Computed values

Q: What does r²SCAN give for Zr3S in #63?
A: The ΔHf is -0.91 eV/atom.

Q: What does r²SCAN give for La2MgO2Se2 in #72?
A: The ΔHf is -2.82 eV/atom.